Relaxed structures from a DFT study of La on In's site in InAl3As4 (P-43m)

They can include metastable forms and reference structures, such as a clean host or a free molecule. Learned potentials proposed many of the starting structures, and made any amorphous part.

A periodic cell (Al18As24In5La), relaxed in r2SCAN with forces of up to 0.24 eV/Å left:
48
Lattice="-5.7807 -5.7807 5.7807 -5.7807 5.7807 5.7807 -5.7807 0 -11.5614" pbc="T T T"
As -10.064 -1.512 -7.273
As -7.257 1.481 -7.318
Al -8.607 -2.834 -5.766
In -5.75 0.008 -5.82
Al -8.632 2.849 -5.799
As -7.232 -1.454 -4.275
As -10.048 1.504 -4.283
As -13.16 4.138 -4.172
As -9.878 -4.106 -4.109
Al -2.932 0.015 -2.953
Al -5.767 -2.876 -2.889
Al -11.54 -2.832 -2.852
Al -14.411 -0.023 -2.918
Al -8.658 0.015 -2.897
Al -11.557 2.848 -2.856
As -7.254 -4.248 -1.472
As -4.249 -1.507 -1.518
As -10.047 -1.449 -1.477
As -13.066 1.478 -1.473
As -7.277 1.526 -1.525
As -10.035 4.269 -1.516
In -5.766 0.013 -0.063
Al -8.663 -2.859 -0.006
In -11.552 0.014 0.038
Al -8.663 2.889 -0.005
As -10.075 -4.249 1.456
As -13.072 -1.5 1.496
As -7.276 -1.441 1.455
As -10.049 1.525 1.512
As -4.259 1.478 1.454
As -7.287 4.274 1.499
Al -5.791 -2.831 2.832
Al -5.768 2.848 2.838
Al -11.563 -2.875 2.872
Al -14.395 0.015 2.936
Al -8.666 0.013 2.882
Al -2.912 -0.024 2.898
As -7.447 -4.108 4.092
As -4.16 4.136 4.153
As -10.094 -1.457 4.259
As -7.278 1.506 4.266
La -5.777 -5.698 5.767
Al -8.715 -2.835 5.75
In -11.573 0.011 5.799
In -5.768 0.013 5.766
Al -8.692 2.85 5.785
As -7.256 -1.506 7.249
As -10.069 1.482 7.303

A periodic cell (Al18As24In5La, charge +2), relaxed in r2SCAN with forces of up to 0.17 eV/Å left:
48
Lattice="-5.7807 -5.7807 5.7807 -5.7807 5.7807 5.7807 -5.7807 0 -11.5614" pbc="T T T"
As -7.36 1.478 -7.28
As -10.075 -1.601 -7.245
La -11.574 -5.072 -5.764
Al -8.535 -2.877 -5.787
In -5.798 -0.007 -5.834
Al -8.743 2.904 -5.786
As -10.071 1.475 -4.29
As -12.995 4.324 -4.332
As -7.236 -1.494 -4.247
As -9.715 -4.085 -3.893
Al -2.999 -0.133 -3.039
Al -14.45 -0.087 -2.884
Al -8.68 -0.003 -2.921
Al -11.564 2.884 -2.932
Al -5.797 2.851 -2.916
Al -11.606 -2.86 -2.76
As -7.236 -4.274 -1.45
As -10.037 -1.478 -1.485
As -4.27 -1.539 -1.497
As -13.046 1.458 -1.538
As -7.294 1.477 -1.522
As -10.073 4.217 -1.479
Al -8.666 -2.899 -0.005
In -11.564 0.005 0.037
In -5.767 0.005 -0.043
Al -8.666 2.834 -0.005
As -10.103 -4.277 1.432
As -13.068 -1.541 1.486
As -7.297 -1.484 1.483
As -10.041 1.483 1.515
As -4.293 1.461 1.538
As -7.266 4.221 1.471
Al -5.728 -2.869 2.762
Al -2.896 -0.092 2.88
Al -8.659 -0.004 2.911
Al -11.54 2.856 2.902
Al -5.779 2.89 2.93
Al -14.337 -0.141 3.029
As -7.614 -4.09 3.898
As -10.103 -1.497 4.233
As -7.271 1.475 4.282
As -4.353 4.337 4.332
Al -8.803 -2.876 5.778
In -11.542 -0.014 5.816
In -5.781 -0.025 5.777
Al -8.603 2.901 5.778
As -7.264 -1.602 7.242
As -9.985 1.474 7.266

A periodic cell (Al18As24In5La, charge -2), relaxed in r2SCAN:
48
Lattice="-5.7807 -5.7807 5.7807 -5.7807 5.7807 5.7807 -5.7807 0 -11.5614" pbc="T T T"
As -10.017 -1.537 -7.316
As -7.315 1.451 -7.309
La -10.719 -4.851 -6.598
In -5.77 -0.002 -5.85
Al -8.658 2.829 -5.768
Al -8.62 -2.84 -5.626
As -12.824 4.49 -4.509
As -10.104 1.512 -4.262
As -7.233 -1.438 -4.215
As -9.933 -4.225 -3.974
Al -14.358 -0.197 -2.965
Al -11.671 2.963 -2.964
Al -8.724 0.024 -2.875
Al -2.988 -0.034 -2.896
Al -5.808 2.864 -2.896
Al -11.551 -2.892 -2.798
As -4.278 -1.584 -1.47
As -13.122 1.491 -1.498
As -7.313 1.504 -1.504
As -10.084 4.169 -1.48
As -7.287 -4.293 -1.421
As -10.085 -1.459 -1.446
In -5.76 0.008 -0.055
Al -8.72 -2.91 0.013
In -11.599 0.042 0.037
Al -8.686 2.842 0.039
As -10.111 -4.298 1.474
As -13.098 -1.513 1.522
As -7.34 -1.427 1.453
As -4.282 1.454 1.493
As -7.305 4.263 1.525
As -10.082 1.506 1.556
Al -5.915 -2.812 2.841
Al -2.805 -0.116 2.773
Al -8.701 0.015 2.943
Al -5.805 2.822 2.866
Al -14.45 -0.051 3.021
Al -11.589 2.848 2.953
As -7.551 -4.201 4.152
As -4.216 4.082 4.204
As -10.128 -1.48 4.281
As -7.315 1.508 4.32
In -5.73 -0.015 5.72
Al -8.763 -2.883 5.757
In -11.547 0.033 5.848
Al -8.59 2.969 5.9
As -7.198 -1.586 7.194
As -10.04 1.492 7.371

A periodic cell (Al18As24In5La, charge -2, atomic moments summing to 0.7 μB), relaxed in r2SCAN:
48
Lattice="-5.7807 -5.7807 5.7807 -5.7807 5.7807 5.7807 -5.7807 0 -11.5614" pbc="T T T"
As -10.043 -1.526 -7.289
As -7.322 1.435 -7.299
In -5.765 -0.01 -5.845
Al -8.68 2.793 -5.763
Al -8.618 -2.839 -5.632
As -12.833 4.487 -4.497
As -7.223 -1.443 -4.217
As -10.096 1.494 -4.231
As -9.946 -4.201 -3.997
Al -11.663 2.959 -2.972
Al -14.413 -0.142 -2.909
Al -8.716 -0.004 -2.86
Al -2.97 -0.013 -2.912
Al -5.818 2.888 -2.901
Al -11.578 -2.9 -2.814
Al -5.788 -2.909 -2.829
As -4.256 -1.557 -1.482
As -13.091 1.512 -1.503
As -7.315 1.506 -1.505
As -10.069 4.197 -1.497
As -7.275 -4.285 -1.429
As -10.096 -1.472 -1.446
La -16.433 0.898 -0.886
In -5.763 0 -0.063
Al -8.711 -2.893 0.012
In -11.599 0.042 0.028
Al -8.683 2.873 0.033
As -10.112 -4.286 1.473
As -13.11 -1.508 1.507
As -7.33 -1.432 1.451
As -4.29 1.436 1.499
As -10.075 1.507 1.549
As -7.295 4.259 1.531
Al -5.904 -2.832 2.839
Al -2.817 -0.115 2.79
Al -8.713 -0.01 2.934
Al -5.811 2.786 2.885
Al -14.44 -0.024 2.997
As -7.53 -4.188 4.158
As -4.226 4.003 4.214
As -10.131 -1.494 4.289
As -7.343 1.49 4.313
In -5.755 0.003 5.748
Al -8.75 -2.902 5.775
In -11.543 0.029 5.849
Al -8.577 2.966 5.892
As -7.245 -1.555 7.233
As -10.03 1.514 7.334

A periodic cell (Al18As24In5La, charge -4), relaxed in r2SCAN:
48
Lattice="-5.7807 -5.7807 5.7807 -5.7807 5.7807 5.7807 -5.7807 0 -11.5614" pbc="T T T"
As -7.283 1.521 -7.396
Al -8.911 -2.947 -5.867
Al -8.686 2.873 -5.868
In -5.794 0.041 -5.843
La -11.033 -5.332 -5.129
As -7.332 -1.488 -4.401
As -10.06 1.504 -4.305
As -9.37 -3.806 -3.523
Al -11.624 -2.824 -3.027
Al -5.888 -2.879 -2.918
Al -8.682 -0.018 -2.933
Al -2.846 0.003 -2.885
Al -5.724 2.828 -2.929
Al -11.63 2.855 -2.924
As -10.122 -1.451 -1.505
As -4.307 -1.516 -1.549
As -13.114 1.519 -1.479
As -7.295 1.5 -1.532
As -10.097 4.169 -1.475
Al -8.678 -2.906 -0.093
In -11.587 0.049 0.015
In -5.775 0.012 -0.019
Al -8.688 2.841 0.014
As -4.271 1.561 1.438
As -9.998 -4.315 1.458
As -13.002 -1.619 1.459
As -7.317 -1.496 1.459
As -7.284 4.239 1.496
As -10.085 1.52 1.555
Al -2.889 0.012 2.776
Al -5.859 -2.892 2.919
Al -14.376 -0.236 2.946
Al -8.691 -0.009 2.875
Al -5.761 2.902 2.898
As -4.314 -1.413 4.161
As -7.317 1.525 4.25
As -7.203 -4.385 4.326
As -10.04 -1.533 4.256
As -13.003 1.395 4.316
As -4.346 4.306 4.316
Al -8.592 -2.916 5.71
In -5.803 0.008 5.743
In -11.491 -0.028 5.833
Al -8.71 2.894 5.777
As -7.306 4.257 7.222
As -7.382 -1.398 7.256
As -10.085 1.547 7.328
Al -8.749 0.021 8.732

A periodic cell (Al18As24In5La, charge -4, atomic moments summing to 0.7 μB), relaxed in r2SCAN:
48
Lattice="-5.7807 -5.7807 5.7807 -5.7807 5.7807 5.7807 -5.7807 0 -11.5614" pbc="T T T"
As -7.344 1.504 -7.263
Al -8.753 -2.925 -5.922
In -11.543 -0.022 -5.776
In -5.75 0.028 -5.818
Al -8.729 2.934 -5.794
La -11.085 -5.214 -5.263
As -7.272 -1.484 -4.38
As -10.046 1.502 -4.276
As -9.453 -3.626 -3.658
Al -11.572 2.918 -2.952
Al -11.706 -2.906 -2.948
Al -5.86 -2.89 -2.888
Al -8.693 -0.066 -2.921
Al -2.877 -0.02 -2.919
Al -5.736 2.845 -2.914
Al -14.505 -0.002 -2.834
As -10.146 -1.482 -1.486
As -4.288 -1.531 -1.527
As -13.027 1.504 -1.537
As -7.304 1.489 -1.528
As -10.061 4.192 -1.464
Al -8.671 -2.894 -0.069
In -11.569 0.028 0.044
In -5.767 0.014 -0.025
Al -8.681 2.844 0.036
As -10 -4.296 1.47
As -13.018 -1.576 1.501
As -7.299 -1.493 1.461
As -4.258 1.513 1.469
As -7.264 4.226 1.504
As -10.071 1.51 1.576
Al -14.566 -0.161 2.779
Al -2.844 -0.007 2.812
Al -5.842 -2.918 2.89
Al -8.687 -0.023 2.898
Al -5.747 2.869 2.908
As -7.276 -4.36 4.248
As -4.305 -1.454 4.174
As -10.053 -1.539 4.287
As -13.092 1.396 4.254
As -7.291 1.49 4.275
As -4.353 4.306 4.303
Al -8.613 -2.946 5.73
In -11.554 0.001 5.789
Al -8.675 2.876 5.797
As -7.268 4.279 7.206
As -7.365 -1.443 7.258
As -10.077 1.508 7.305

A periodic cell (Al18As24In5La, charge -3, atomic moments summing to 0.3 μB), relaxed in r2SCAN:
48
Lattice="-5.7807 -5.7807 5.7807 -5.7807 5.7807 5.7807 -5.7807 0 -11.5614" pbc="T T T"
As -7.297 1.514 -7.355
Al -8.738 -2.849 -5.847
In -5.749 0.047 -5.849
Al -8.701 2.914 -5.84
La -11.144 -5.363 -5.231
As -7.26 -1.443 -4.365
As -10.057 1.51 -4.293
As -9.484 -3.749 -3.681
Al -5.85 -2.883 -2.898
Al -11.628 -2.788 -2.927
Al -8.676 -0.013 -2.922
Al -2.872 -0.016 -2.918
Al -5.719 2.841 -2.917
Al -11.612 2.88 -2.919
As -4.296 -1.519 -1.536
As -10.098 -1.435 -1.471
As -13.095 1.499 -1.486
As -7.288 1.505 -1.527
As -10.073 4.187 -1.483
Al -8.654 -2.896 -0.066
In -11.581 0.038 0.045
In -5.772 0.011 -0.023
Al -8.679 2.85 0.017
As -9.997 -4.298 1.457
As -13.005 -1.602 1.483
As -7.293 -1.495 1.469
As -4.271 1.521 1.467
As -7.277 4.236 1.491
As -10.072 1.518 1.556
Al -14.46 -0.187 2.847
Al -2.901 -0.019 2.828
Al -5.848 -2.926 2.898
Al -8.688 -0.017 2.883
Al -5.767 2.883 2.891
As -4.324 -1.468 4.212
As -7.257 -4.381 4.273
As -10.04 -1.534 4.276
As -13.056 1.404 4.267
As -7.307 1.507 4.259
As -4.347 4.299 4.288
Al -8.612 -2.946 5.725
In -11.537 -0.018 5.792
In -5.795 0.007 5.768
Al -8.707 2.873 5.776
As -7.356 -1.443 7.257
As -10.087 1.508 7.301
As -7.335 4.233 7.252
Al -8.734 -0.004 8.708

A periodic cell (Al18As24In5La, charge -3, atomic moments summing to 0.9 μB), relaxed in r2SCAN:
48
Lattice="-5.7807 -5.7807 5.7807 -5.7807 5.7807 5.7807 -5.7807 0 -11.5614" pbc="T T T"
As -7.337 1.479 -7.268
Al -8.739 -2.95 -5.918
In -5.75 0.03 -5.802
Al -8.721 2.892 -5.81
La -11.111 -5.26 -5.305
As -7.277 -1.49 -4.377
As -10.053 1.493 -4.281
As -9.457 -3.677 -3.674
Al -11.694 -2.94 -2.942
Al -5.848 -2.882 -2.896
Al -8.692 -0.055 -2.92
Al -2.878 -0.012 -2.903
Al -11.584 2.888 -2.948
Al -5.768 2.866 -2.921
Al -14.497 -0.015 -2.842
As -10.145 -1.49 -1.495
As -4.286 -1.526 -1.526
As -13.026 1.484 -1.536
As -7.306 1.491 -1.531
As -10.073 4.216 -1.494
Al -8.678 -2.881 -0.056
In -11.558 0.029 0.039
In -5.769 0.011 -0.027
Al -8.689 2.86 0.011
As -10.013 -4.276 1.483
As -13.052 -1.553 1.481
As -7.297 -1.486 1.463
As -4.263 1.517 1.463
As -7.282 4.235 1.506
As -10.065 1.52 1.559
Al -2.857 -0.015 2.812
Al -5.832 -2.897 2.89
Al -14.489 -0.1 2.858
Al -8.682 -0.019 2.892
Al -5.756 2.874 2.901
As -7.286 -4.32 4.243
As -4.3 -1.461 4.195
As -10.069 -1.522 4.273
As -13.05 1.426 4.299
As -7.297 1.494 4.271
As -4.335 4.277 4.294
Al -8.634 -2.918 5.725
In -11.536 -0.009 5.82
In -5.777 -0.017 5.776
Al -8.676 2.88 5.796
As -7.275 4.261 7.221
As -7.349 -1.461 7.258
As -10.067 1.511 7.315

A periodic cell (Al18As24In5La, charge -1, atomic moments summing to 0.2 μB), relaxed in r2SCAN with forces of up to 0.17 eV/Å left:
48
Lattice="-5.7807 -5.7807 5.7807 -5.7807 5.7807 5.7807 -5.7807 0 -11.5614" pbc="T T T"
As -10.069 -1.504 -7.271
As -7.257 1.485 -7.321
La -11.57 -5.724 -5.767
Al -8.633 -2.856 -5.775
In -5.749 0.012 -5.816
Al -8.635 2.848 -5.804
As -7.242 -1.458 -4.29
As -10.045 1.511 -4.28
As -9.876 -4.128 -4.11
As -13.191 4.122 -4.145
Al -2.938 0.008 -2.965
Al -11.543 -2.853 -2.877
Al -5.77 -2.857 -2.895
Al -14.414 0 -2.913
Al -8.652 0.01 -2.898
Al -11.562 2.836 -2.856
As -7.248 -4.239 -1.473
As -10.049 -1.454 -1.49
As -4.248 -1.502 -1.518
As -13.066 1.475 -1.466
As -7.275 1.533 -1.528
As -10.041 4.271 -1.522
In -5.771 0.014 -0.06
Al -8.66 -2.839 -0.009
In -11.543 0.009 0.038
Al -8.663 2.906 -0.011
As -10.074 -4.238 1.453
As -13.072 -1.498 1.497
As -7.268 -1.447 1.466
As -10.047 1.532 1.508
As -4.257 1.484 1.454
As -7.285 4.275 1.498
Al -5.763 2.851 2.844
Al -11.557 -2.857 2.872
Al -5.782 -2.85 2.854
Al -14.382 0.009 2.946
Al -8.668 0.009 2.877
Al -2.914 0.001 2.897
As -7.443 -4.127 4.091
As -4.15 4.149 4.145
As -10.079 -1.462 4.264
As -7.283 1.515 4.264
Al -8.688 -2.852 5.754
In -11.572 0.005 5.79
In -5.771 0.031 5.767
Al -8.698 2.843 5.788
As -7.253 -1.499 7.248
As -10.075 1.478 7.304

A periodic cell (Al18As24In5La, charge +1, atomic moments summing to 0.6 μB), relaxed in r2SCAN with forces of up to 0.18 eV/Å left:
48
Lattice="-5.7807 -5.7807 5.7807 -5.7807 5.7807 5.7807 -5.7807 0 -11.5614" pbc="T T T"
As -10.067 -1.564 -7.266
As -7.319 1.487 -7.312
La -11.572 -5.244 -5.756
Al -8.558 -2.853 -5.785
In -5.781 0.009 -5.844
Al -8.696 2.886 -5.796
As -7.222 -1.472 -4.268
As -10.05 1.483 -4.29
As -13.04 4.254 -4.294
As -9.733 -4.072 -3.955
Al -2.985 -0.079 -3.02
Al -14.434 -0.061 -2.889
Al -8.663 -0.001 -2.911
Al -11.552 2.868 -2.911
Al -5.785 2.875 -2.921
Al -11.564 -2.843 -2.799
As -7.228 -4.271 -1.453
As -10.039 -1.459 -1.474
As -4.263 -1.523 -1.503
As -13.05 1.474 -1.516
As -7.286 1.505 -1.532
As -10.054 4.24 -1.503
In -5.765 0.024 -0.055
Al -8.659 -2.888 -0.01
In -11.553 0.021 0.035
Al -8.661 2.863 -0.009
As -10.096 -4.27 1.429
As -13.06 -1.523 1.481
As -7.279 -1.46 1.454
As -10.037 1.506 1.513
As -4.271 1.48 1.501
As -7.269 4.243 1.482
Al -5.756 -2.849 2.781
Al -2.897 -0.065 2.875
Al -8.657 -0.001 2.889
Al -11.54 2.877 2.898
Al -5.771 2.879 2.897
Al -14.338 -0.084 2.998
As -7.579 -4.081 3.941
As -10.099 -1.474 4.241
As -7.272 1.483 4.269
As -4.303 4.28 4.291
Al -8.765 -2.851 5.759
In -11.542 0.003 5.817
In -5.772 -0.007 5.771
Al -8.637 2.877 5.773
As -7.259 -1.563 7.247
As -10.01 1.482 7.288

A periodic cell (Al18As24In5La, charge +1, atomic moments summing to 0.6 μB), relaxed in r2SCAN with forces of up to 0.23 eV/Å left:
48
Lattice="-5.7807 -5.7807 5.7807 -5.7807 5.7807 5.7807 -5.7807 0 -11.5614" pbc="T T T"
Al -8.688 -0.092 -8.638
As -7.312 1.468 -7.306
As -10.076 -1.574 -7.247
Al -8.631 -2.941 -5.758
In -5.813 -0.056 -5.835
Al -8.692 2.843 -5.779
As -7.261 -1.537 -4.274
As -10.053 1.44 -4.278
As -9.952 -4.273 -4.168
As -13.113 4.091 -4.162
Al -2.991 -0.095 -3.029
Al -11.541 -2.921 -2.858
Al -14.45 -0.078 -2.868
Al -8.667 -0.052 -2.907
Al -5.806 2.85 -2.918
Al -11.531 2.78 -2.838
As -7.278 -4.298 -1.508
As -4.25 -1.552 -1.503
As -10.059 -1.514 -1.5
As -13.065 1.423 -1.478
As -7.294 1.468 -1.53
As -10.048 4.219 -1.495
In -5.763 -0.004 -0.064
Al -8.675 -2.915 -0.037
In -11.564 -0.052 0.027
Al -8.67 2.832 -0.006
As -10.112 -4.291 1.422
As -7.296 -1.482 1.434
As -13.08 -1.556 1.497
As -4.248 1.436 1.488
As -10.057 1.469 1.498
As -7.271 4.211 1.489
Al -5.72 -2.829 2.76
Al -14.419 -0.07 2.927
Al -8.666 -0.015 2.873
Al -11.549 2.848 2.883
Al -5.756 2.838 2.891
As -7.652 -3.949 3.849
As -10.123 -1.479 4.228
As -7.272 1.453 4.266
As -4.294 4.223 4.291
La -6.102 -5.531 5.713
Al -8.79 -2.815 5.781
In -11.606 -0.013 5.783
In -5.792 -0.038 5.789
Al -8.663 2.809 5.784
As -7.28 -1.572 7.274
As -10.05 1.423 7.28

A periodic cell (Al18As24In5La, charge -1, atomic moments summing to 0.2 μB), relaxed in r2SCAN with forces of up to 0.13 eV/Å left:
48
Lattice="-5.7807 -5.7807 5.7807 -5.7807 5.7807 5.7807 -5.7807 0 -11.5614" pbc="T T T"
La -5.799 0.098 -11.278
As -7.278 1.515 -7.322
As -10.087 -1.509 -7.25
Al -8.598 -2.817 -5.78
In -11.567 0.012 -5.76
In -5.75 0.042 -5.82
Al -8.691 2.915 -5.82
As -13.051 -1.516 -4.289
As -7.214 -1.435 -4.286
As -10.048 1.515 -4.282
As -9.8 -4.026 -4.047
Al -2.911 0.008 -2.961
Al -5.766 -2.865 -2.885
Al -14.439 -0.014 -2.899
Al -8.653 0.01 -2.905
Al -11.53 -2.8 -2.839
Al -11.568 2.831 -2.85
As -7.23 -4.269 -1.469
As -4.249 -1.496 -1.517
As -10.032 -1.431 -1.455
As -13.062 1.457 -1.451
As -7.273 1.528 -1.522
As -10.057 4.278 -1.524
Al -8.634 -2.86 -0.009
In -5.767 0.021 -0.042
Al -8.672 2.896 -0.017
In -11.549 0.002 0.07
As -10.047 -4.242 1.462
As -13.076 -1.516 1.507
As -7.256 -1.462 1.476
As -10.043 1.532 1.521
As -4.257 1.489 1.474
As -7.291 4.259 1.482
Al -5.775 -2.879 2.85
Al -11.546 -2.879 2.871
Al -14.388 -0.004 2.931
Al -8.658 0.012 2.876
Al -2.939 -0.014 2.924
Al -5.773 2.864 2.85
As -7.35 -4.222 4.129
As -10.05 -1.493 4.258
As -7.272 1.501 4.265
Al -8.658 -2.904 5.736
In -11.552 -0.024 5.791
Al -8.709 2.826 5.764
As -10.072 1.465 7.286
As -7.478 4.06 7.464
As -10.055 -1.528 9.98

A periodic cell (Al18As24In5La, charge -1, atomic moments summing to 0.3 μB), relaxed in r2SCAN:
48
Lattice="-5.7807 -5.7807 5.7807 -5.7807 5.7807 5.7807 -5.7807 0 -11.5614" pbc="T T T"
As -10.031 -1.561 -7.307
As -7.311 1.438 -7.299
La -10.809 -4.966 -6.5
In -5.767 -0.013 -5.834
Al -8.652 2.82 -5.765
Al -8.619 -2.844 -5.635
As -12.825 4.485 -4.504
As -10.097 1.504 -4.262
As -7.234 -1.445 -4.218
As -9.918 -4.191 -3.961
Al -14.36 -0.16 -2.966
Al -11.656 2.957 -2.97
Al -8.713 0.017 -2.872
Al -2.985 -0.031 -2.912
Al -5.807 2.883 -2.897
Al -11.568 -2.886 -2.794
Al -5.799 -2.917 -2.833
As -4.27 -1.57 -1.474
As -13.124 1.496 -1.497
As -7.308 1.51 -1.508
As -10.08 4.184 -1.487
As -7.281 -4.283 -1.424
As -10.092 -1.453 -1.449
In -5.769 0.002 -0.061
Al -8.718 -2.894 0.01
In -11.595 0.044 0.037
Al -8.682 2.859 0.032
As -7.338 -1.427 1.45
As -10.11 -4.288 1.473
As -13.098 -1.504 1.517
As -4.287 1.441 1.491
As -10.078 1.512 1.549
As -7.302 4.265 1.525
Al -5.911 -2.821 2.828
Al -2.807 -0.109 2.779
Al -8.705 0.01 2.932
Al -5.806 2.812 2.861
Al -14.434 -0.048 3.018
As -7.554 -4.175 4.139
As -4.184 4.056 4.174
As -10.126 -1.476 4.289
As -7.314 1.5 4.313
In -5.733 -0.012 5.725
Al -8.766 -2.882 5.771
In -11.554 0.03 5.845
Al -8.581 2.965 5.884
As -7.207 -1.579 7.201
As -10.041 1.498 7.366

A periodic cell (Al36As48In11La), relaxed in r2SCAN:
96
Lattice="5.7807 11.5614 5.7807 5.7807 5.7807 -11.5614 -5.7807 11.5614 -5.7807" pbc="T T T"
As 1.503 15.835 -13.065
In 0.011 11.57 -11.561
Al 2.892 14.445 -11.561
In -0.002 17.345 -11.562
Al 2.892 20.234 -11.551
Al -2.895 14.443 -11.549
As 4.279 10.052 -10.06
As 1.515 13.064 -10.052
As -1.501 15.832 -10.059
As 4.28 15.826 -10.06
As 1.511 18.843 -10.053
As 4.277 21.624 -10.056
Al 0.013 8.663 -8.676
Al 2.891 11.549 -8.671
Al 0.001 14.44 -8.675
Al 5.782 14.442 -8.671
Al 2.894 17.325 -8.678
Al 0 20.222 -8.671
Al 5.777 20.23 -8.677
Al 2.882 23.105 -8.662
Al 5.793 8.71 -8.629
Al 5.767 25.971 -8.627
As 4.27 7.284 -7.295
As 1.504 10.051 -7.282
As -1.515 13.065 -7.291
As 4.268 13.065 -7.293
As 1.512 15.818 -7.298
As 7.284 15.831 -7.284
As 4.274 18.841 -7.301
As 1.498 21.606 -7.279
As 7.267 21.637 -7.299
As 4.256 24.603 -7.259
As 7.286 10.088 -7.248
In 0.001 5.79 -5.772
Al 2.886 8.659 -5.778
La -5.762 11.563 -5.768
In 0 11.564 -5.783
In 5.748 11.563 -5.76
Al 2.89 14.441 -5.78
Al 8.626 14.408 -5.765
Al -2.849 14.49 -5.767
In 0.02 17.343 -5.814
In 5.782 17.345 -5.783
Al 2.903 20.226 -5.789
Al 8.64 20.264 -5.793
As 1.509 7.283 -4.266
As 4.264 10.037 -4.27
As -1.503 10.055 -4.279
As 7.254 13.039 -4.254
As 1.508 13.062 -4.27
As 4.283 15.826 -4.285
As -1.467 15.869 -4.276
As 1.526 18.819 -4.308
As 7.299 18.84 -4.277
As 4.311 21.606 -4.304
As -4.135 13.208 -4.134
As 9.928 15.701 -4.149
Al 2.891 5.768 -2.89
Al 0 8.665 -2.889
Al 2.884 11.545 -2.887
Al 5.772 14.445 -2.878
Al 0.009 14.454 -2.889
Al -2.884 17.339 -2.884
Al 2.9 17.325 -2.9
Al 8.633 17.316 -2.85
Al 0.014 20.188 -2.937
Al 2.93 23.097 -2.929
Al -2.85 11.566 -2.85
As 1.632 21.482 -1.637
As 1.503 4.271 -1.502
As -1.512 7.284 -1.512
As 4.268 7.284 -1.514
As 1.502 10.045 -1.502
As -1.484 13.078 -1.484
As 4.26 13.06 -1.507
As 1.506 15.843 -1.505
As 7.258 15.824 -1.47
As 4.302 18.823 -1.525
As -1.507 18.859 -1.506
In -0.001 5.783 -0.002
Al 2.89 8.661 0.002
In 0 11.55 -0.001
In 5.778 11.563 -0.001
Al 2.884 14.45 -0.003
In 0 17.349 -0.001
Al 2.934 20.192 -0.015
As 1.51 7.278 1.51
As 4.277 10.051 1.501
As 1.486 13.068 1.486
As 7.285 13.058 1.517
As 4.264 15.857 1.484
As 1.505 18.858 1.504
Al 2.856 11.561 2.855
Al 5.769 14.484 2.858
Al 2.886 17.341 2.885
As 4.149 13.187 4.148

A periodic cell (Al36As48In11La, charge +1, atomic moments summing to 0.6 μB), relaxed in r2SCAN with forces of up to 0.14 eV/Å left:
96
Lattice="5.7807 11.5614 5.7807 5.7807 5.7807 -11.5614 -5.7807 11.5614 -5.7807" pbc="T T T"
As 1.502 15.814 -13.043
In -0.025 11.596 -11.558
In 0.004 17.342 -11.551
La 5.798 6.218 -11.522
Al 2.894 14.426 -11.548
Al 2.896 20.23 -11.54
As 4.286 10.023 -10.072
As -1.496 15.818 -10.061
As 4.273 15.817 -10.053
As 4.275 21.634 -10.059
As 1.516 13.046 -10.043
As 1.512 18.841 -10.047
Al 2.89 11.526 -8.663
Al 0.01 14.438 -8.669
Al 5.772 14.427 -8.672
Al 2.893 17.325 -8.671
Al 0.001 20.224 -8.671
Al 5.763 20.23 -8.684
Al 2.878 23.118 -8.671
Al 5.774 26.008 -8.671
Al 5.774 8.73 -8.575
As 4.267 7.269 -7.291
As 1.502 10.037 -7.278
As -1.507 13.051 -7.295
As 4.261 13.052 -7.295
As 1.51 15.824 -7.287
As 7.263 15.822 -7.288
As 4.263 18.852 -7.298
As 1.496 21.616 -7.286
As 7.24 21.659 -7.303
As 4.255 24.638 -7.294
As 7.3 10.102 -7.235
In 0.001 5.817 -5.806
Al 2.892 8.656 -5.771
In 0.012 11.561 -5.778
Al 2.892 14.443 -5.78
Al 8.663 14.45 -5.777
Al -2.794 14.509 -5.788
In 0.036 17.371 -5.802
In 5.77 17.351 -5.793
Al 2.892 20.239 -5.787
Al 8.587 20.278 -5.79
In 5.758 11.588 -5.746
As 1.518 7.265 -4.265
As -1.48 10.034 -4.28
As 4.274 10.042 -4.273
As 1.515 13.06 -4.27
As 7.282 13.077 -4.265
As 4.277 15.838 -4.287
As 10.053 15.818 -4.278
As -1.452 15.881 -4.263
As 7.286 18.839 -4.275
As 1.515 18.861 -4.275
As 4.278 21.625 -4.287
As -3.957 13.301 -3.958
Al 2.899 5.746 -2.892
Al 0.014 8.647 -2.886
Al 2.89 11.543 -2.888
Al 0.022 14.448 -2.884
Al 5.772 14.46 -2.889
Al 2.892 17.339 -2.902
Al 8.666 17.306 -2.896
Al -2.882 17.352 -2.884
Al 0.004 20.236 -2.893
Al 5.779 20.236 -2.899
Al 2.882 23.089 -2.891
Al -2.785 11.489 -2.786
As 1.493 4.243 -1.496
As -1.508 7.277 -1.51
As 4.268 7.272 -1.52
As 1.51 10.037 -1.507
As -1.463 13.081 -1.462
As 4.263 13.071 -1.518
As 7.271 15.844 -1.5
As 1.505 15.852 -1.508
As -1.508 18.863 -1.508
As 4.265 18.861 -1.525
As 1.492 21.614 -1.499
In 0.001 5.781 -0.001
Al 2.891 8.647 -0.009
In 0 11.52 0
In 5.771 11.569 -0.013
Al 2.88 14.45 -0.017
Al 8.662 14.455 -0.002
In -0.002 17.356 -0.004
Al 2.887 20.234 -0.009
As 1.507 7.275 1.506
As 4.276 10.042 1.48
As 1.463 13.075 1.461
As 7.288 13.056 1.503
As 4.26 15.878 1.461
As 1.506 18.857 1.504
Al 2.795 11.502 2.792
Al 5.777 14.497 2.805
Al 2.884 17.349 2.884
As 4.01 13.248 4.005
